Calculated properties

DFT (PBEsol) gives P substituting for O (site 2 of 2) in CdZnSiO4 (I212121) (1 in 16) a substitution energy of 5.14 eV.
hybrid DFT (HSE06) predicts that the (100) surface of SnGeO4 (P-421m) (7.0 Å film) has a CBM depth below vacuum of 6.05 eV.
DFT (r2SCAN) gives a (110) film of ordered Zn0.5Cd0.5O (parent-cubic {100} orientation, thickness of about 9 Å, with replacement of the outermost cadmium by manganese) a workfunction of 3.97 eV.
DFT (PBE) predicts that palladium replacing nickel (site 3 of 3) in PtNi3Si4 (Pm) (with 8.33% palladium) has a lattice constant a of 5.295 angstrom, a unit-cell edge length b of 3.453 angstrom, a lattice parameter c of 5.786 angstrom, an average of the 10 shortest interatomic distances from the doping site of 2.613 angstrom and a lattice volume change on a per-atom basis of 1.417 %.
DFT (PBE) predicts that LaZnSbO (100) (P4/nmm) (6.4 Å slab) has an ionization energy of 2.87 eV.
DFT (PBE) predicts that ordered Mg0.5Zn0.5Se (P3m1) has a B_0 of 50 GPa.
DFT (PBE) gives Fe3Co (010) (Cmmm) (5.9 Å slab) a D(E) averaged from about 0.2 eV below to about 0.2 eV above E_F of 0.932 states/eV per atom, a spin polarization ratio near the Fermi energy of -41.65 % and a largest single-site spin moment (m_max) of 2.604 Bohr magnetons.
DFT (PBEsol) predicts that Be3Zn3S4Se2 (Cm) has a hole effective mass (harmonic mean over directions) of 0.402 m_0.
AM05 gives tellurium replacing antimony (next to 4 Ga) in Ga3Al3P4Sb2 (Pmm2) (1 out of 4) (remark: doubtful: it includes the strain energy of another functional's geometry) a substitution energy of 0.45 eV.
DFT (PBEsol) gives P substituting for C in a sheet of C (1 in 32) a lattice constant a of 2.474 angstrom, a vertical distance between the top and bottom atoms of 1.260 angstrom, an average of the 3 shortest interatomic distances from the doping site of 1.752 angstrom and a change in the in-plane area per atom of 1.042 %.
hybrid DFT (HSE06) predicts that a sheet of SnSb2S2Te2 (R3m) (1L) has a calculated minimum direct band gap of 0.661 eV.
DFT (PBE) gives the (010) surface of In4GaAs5 (Imm2) (10.8 Å film) an average nearest-neighbor distance of 2.602 angstrom, a geometric slab thickness excluding atomic radii of 9.161 angstrom and a closest atom–atom distance of 2.505 angstrom.